{"compound": "HgZnS2", "space_group": "R3m", "system": "-2.4% biaxial strain in the (11-20) plane", "method": "Stillinger-Weber (force field)", "cell volume per atom [Å³ per atom]": 21.8}
{"compound": "Na₂TeO₄", "space_group": "#70", "method": "DFT (PBEsol)", "remark": "doubtful: it includes the strain energy of another functional's geometry", "formation energy from the elements [eV/atom]": -1.40, "experiment": "Na2TeO4 (phase not stated): formation enthalpy = -313 kcal/mol (298 K)"}
{"compound": "Ti₃CoSi₄", "space_group": "#47", "system": "at 16 GPa", "method": "DFT (PBE)", "electronic DOS in a window of about ±0.2 eV centered on the Fermi energy [states/eV per atom]": 0.773, "spin polarization near the Fermi level [%]": -18.86, "maximum site-projected spin moment [μB]": 0.615}
{"compound": "21R-SiC", "system": "+1% biaxial strain in the (11-20) plane", "method": "DFT (LDA)", "lattice parameter a [angstrom]": 3.088, "c [angstrom]": 53.19, "crystallographic density D_x [g/cm3]": 3.205, "mean distance to the closest neighbouring atom [angstrom]": 1.884, "distance from silicon to the closest atom in its first coordination shell [angstrom]": 1.884, "maximum first-shell Si–neighbour separation r_max [angstrom]": 1.902, "experiment": "unstrained SiC (21R, R3m): a = 3.08, c = 52.89 Å; unstrained SiC (4-layer polytype, P63mc): density = 3.21 g/cm³ (ceramic, sintered, mixed 4H/6H, powder with 0.6 wt% O)"}